DFT results

We ran r2SCAN, for one domain at 0 K on Nb6HfBaK3Rb3O21 (R3, no. 146) and found that its magnitude of the longitudinal piezoelectric coefficient d33 along c is 11.0 pC/N.
When CdCaSiS4 (Ama2, no. 40) is calculated with r2SCAN+rVV10, for one domain at 0 K, the magnitude of the longitudinal piezoelectric coefficient d33 along c is 1.9 pC/N.
We ran r2SCAN, for one domain at 0 K on β-silver(I) iodide and found that its magnitude of the longitudinal piezoelectric coefficient d33 along c is 16.5 pC/N.
We ran r2SCAN+U, for one domain at 0 K on NaCrSe2O6 (P3, no. 143) and found that its magnitude of the longitudinal piezoelectric coefficient d33 along c is 4.4 pC/N.
When ZnMgNBr (Pna21, no. 33) is calculated with r2SCAN, for one domain at 0 K, the magnitude of the longitudinal piezoelectric coefficient d33 along c is 9.6 pC/N.
When GaScO3 (R3c, no. 161) is calculated with r2SCAN, for one domain at 0 K, the magnitude of the longitudinal piezoelectric coefficient d33 along c is 6.5 pC/N.
When MoBa2O5 (P4mm, no. 99) is calculated with r2SCAN, for one domain at 0 K, the magnitude of the longitudinal piezoelectric coefficient d33 along c is 22.6 pC/N.
We ran PBEsol+U, for one domain at 0 K on rhombohedral BFO (R3c, no. 161) and found that its magnitude of the longitudinal piezoelectric coefficient d33 along c is 15.8 pC/N.
We ran r2SCAN, for one domain at 0 K on GaCdBaNaS4 (I-4, no. 82) and found that its magnitude of the longitudinal piezoelectric coefficient d33 along c is 0.0 pC/N.
When NaNbO3 (Pmc21) is calculated with r2SCAN, for one domain at 0 K, the magnitude of the longitudinal piezoelectric coefficient d33 along c is 20.2 pC/N.
We ran r2SCAN, for one domain at 0 K on wurtzite magnesium telluride and found that its magnitude of the longitudinal piezoelectric coefficient d33 along c is 6.3 pC/N.
We ran r2SCAN, for one domain at 0 K on Hf3GeO8 (P-43m, no. 215) and found that its magnitude of the longitudinal piezoelectric coefficient d33 along c is 0.0 pC/N.